the reaction SiH* → H* + Si* on Ir(211) precovered with 14.6 F per nm², 1.09 nm² cell by rev-vdW-DF2 (remark: the layer has a lower arrangement that the search missed; the layer rearranges into a higher form than its reference, and a lower one may exist; a reactant or product has no intact minimum) => Si-H separation at the saddle point for the dissociating bond 2.66 Å, magnitude of the imaginary frequency at the transition state in the rigid-slab approximation 438 cm⁻¹, net adsorbate charge at the transition state from Bader analysis 1.13 e
gas-phase reaction [InCl2(NMe2)]2 → 2 InCl2(NMe2) by CCSD(T)//PBE0-D3(BJ) (remark: not checked against measurements) => dissociation enthalpy at 298 K 259.0 kJ mol⁻¹
monoclinic (P21/c) HfO2 with Ba on 3.12% of the cation sites and compensating vacancies on 1.56% of the O sites, clamped to the polar phase's (001) plane at -2% biaxial strain, in its own lowest orientation, one quasi-random Hf31BaO63 cell by r2SCAN meta-GGA (remark: not checked against measurements) => mean static relative permittivity at constant strain 17.1, static permittivity normal to the film at fixed strain, with its long axis along the film's normal and its twofold axis in the film's plane 15.2, direction-averaged optical permittivity 4.58, lowest principal clamped static permittivity ε^S 14.5, ε_2^S (static, ε_1^S ≤ ε_2^S ≤ ε_3^S, principal values) 18.3, largest principal static dielectric constant at fixed strain 18.6
Al at the Cu(111)/C-terminated 3C-SiC(1̄1̄1̄) coincidence interface, area per solute 0.72 nm², supercell with 13:9 surface cells, rotation angle 13.9°, in-plane strains in SiC of -1.4% and -1.4% by r2SCAN meta-GGA (remark: not checked against measurements; an idealized interface, with no sites tried inside the SiC) => energy change on moving the solute from a substitutional site in bulk Cu to the most stable segregation site -0.28 eV
amorphous Si3N4 with 4.3 NH2 and 4.3 NH per nm², carrying the product of N-H* + RuCp2 → N-Ru(C5H5)* + CpH, reaction Ru(C5H5)* + H2 → RuH* + CpH, slab cell with a surface area of 1.16 nm² by rev-vdW-DF2//r²SCAN+rVV10 (remark: not checked against measurements; from a constrained structure, not a true saddle; its edge-sharing tetrahedra may be unusually reactive; one patch of a glass that a learned potential made; the reference surface relaxed to a lower form; the slab has a lower form; the surface rearranged as it relaxed) => activation barrier relative to the adsorbed state 0.75 eV, ΔE_TS (vs. separated reactants) 0.67 eV
O interstitial in 5:1:6 (In:Ga:Zn) amorphous In-Ga-Zn oxide, charge 0, as a peroxide ion, with O bonded to Zn at 2.04 Å, In at 2.22 Å, and O bonded to In at 2.36 Å, In at 2.44 Å, In at 2.47 Å by r2SCAN meta-GGA (remark: a learned potential made the glass) => r(O–O) 1.494 Å, harmonic wavenumber of the highest localised defect vibration (host immobilised) 834 cm⁻¹, mean Bader atomic charge Q_B of the specified O atoms -0.72 e
decomposition CH₃CHCH* → CH₃CCH* + H* over MnP-structured RhSi (011), Si termination, axes b < a < c by harmonic transition-state theory on RPBE//rev-vdW-DF2 => log10 of the forward rate constant in s⁻¹ at 200 °C -0.5, log10 of the forward rate constant in s⁻¹ at 300 °C 1.7, log10 of the forward rate constant in s⁻¹ at 400 °C 3.3, log10 of the reverse rate constant in s⁻¹ at 300 °C, per site at unit coverages 6.1
amorphous SiO2 with 4.1 OH per nm², band of the bend of OH bonded to Si (mixed with the Si-O stretch of OH bonded to Si; motion of the slab's own bonds; the higher in wavenumber of 2 such; one mode per cell) at the reacting site before the step O-H* + SiCl4 → O-SiCl3* + HCl, 1.5 nm² cell by DFT (PBEsol) (remark: not checked against measurements; one small patch, and a learned potential made the glass; less sure, as it couples to atoms that were held) => IR intensity per cell with the field normal to the surface 76 km/mol
the transition state of the gas-phase ligand exchange NbF5 + AlH3 → NbHF4 + AlH2F, singlet path, step 2 of 2 by ωB97X-D3(BJ) => imaginary frequency magnitude 227 cm⁻¹, Nb–Al distance for the extra bond between the two reactants 2.94 Å, MBO of the extra Nb–Al bond between the two reactants 0.16, F–Al distance for the extra bond between the two reactants 2.31 Å, MBO of the extra F–Al bond between the two reactants 0.19, Hirshfeld fragment charge (first reactant) -0.03 e
an isolated pair of neutral I and Re atoms, lowest electronic state found, head-on collision, by centre-of-mass energy by scalar-relativistic LDA (remark: not checked against measurements) => minimum internuclear distance at a collision energy of 300 eV 1.008 Å, minimum internuclear distance at a collision energy of 1000 eV 0.754 Å, minimum internuclear distance at a collision energy of 3000 eV 0.556 Å
clean molybdenum (110) surface, bis(ethylbenzene)molybdenum adsorbed on a full inhibitor layer of acetic acid (bound by AcOH → C2H3O* + O* + ½ H2; 3.9 per nm²), less one molecule per cell,, slab cell with a surface area of 1.54 nm² by transition-state theory on optB88-vdW//r²SCAN+rVV10 (remark: not checked against measurements; the adsorbed precursor is ionized, so this holds only at about one per cell; with estimated vibrations) => k_B T² d ln k_des/dT for molecular desorption at 250 °C 1.75 eV, lg(k_des/s⁻¹), molecular desorption, T = 150 °C -2.4, lg(k_des/s⁻¹), molecular desorption, T = 250 °C 1.6, lg(k_des/s⁻¹), molecular desorption, T = 350 °C 4.3
originally adsorbate-free amorphous Al₂O₃ following an uptake of 9.9 HCl per nm², A = 1.11 nm² per surface cell by r²SCAN+rVV10 (remark: a rebuilt layer, which a real surface needn't reach; from a provisional projection; one patch of a glass that a learned potential made) => mean ICOHP in the starting surface of the oxygen–aluminum back bonds that remain intact, surface O subsequently bonded to 1 added H -6.03 eV, mean ICOHP per intact O–Al back bond in the modified surface, surface O carrying 1 added H -5.66 eV
gaseous SO2Br⁺, singlet, rearranged, cation of: bromodioxosulfur by ωB97X-D3(BJ) => harmonic frequency ω_1 (of 6 modes, lowest first) 143 cm⁻¹, harmonic frequency ω_2 (of 6 modes, lowest first) 254 cm⁻¹, harmonic frequency ω_3 (of 6 modes, lowest first) 463 cm⁻¹, harmonic frequency ω_4 (of 6 modes, lowest first) 614 cm⁻¹, harmonic frequency ω_5 (of 6 modes, lowest first) 1028 cm⁻¹, harmonic frequency ω_6 (of 6 modes, lowest first) 1434 cm⁻¹
In-Ga-Zn oxide (amorphous, 5:1:3 metal atomic ratio), In atom (bonded to 6 O at 2.12 to 2.38 Å), non-defective cell, melt-quench realization 1 by r²SCAN with semicore states (remark: such values missed their lab check, which had only other elements; a learned potential made the glass; the sign means little, as η is near 1) => C_Q(¹¹⁵In) 148 MHz
amorphous GaZnO_x (Ga/Zn = 5/1), Ga atom (neighbours O at 1.85, 1.86, 1.86 and 1.87 Å; nearest metal Ga at 3.11 Å; 1.67 Å from the defect) at an O vacancy (charge +1; the missing O was bonded to 2 Ga and 1 Zn; nearest metals Ga at 1.7 Å, Ga at 2.5 Å, Zn at 2.8 Å, Ga at 3.4 Å and Ga at 3.6 Å) by HSE06 on r²SCAN geometries (remark: a learned potential made the glass; it may ionize in a larger cell; this form is never the stable one in HSE06) => l = 0 component of the spin population in the atom's PAW augmentation sphere 0.012 electrons, p-orbital spin population in the atom's PAW sphere 0.008 electrons, local d spin magnetization in the PAW sphere 0.000 electrons
wurtzite polymorph of Al₀.₇₅Sc₀.₂₅N with P substituting for 2.08 of every 100 anions, σ = 0, single SQS configuration, Al₃₆Sc₁₂PN₄₇ by DFT-LDA => ε_11^S (static, ⊥ c) 9.62, static dielectric constant along c at fixed strain 13.08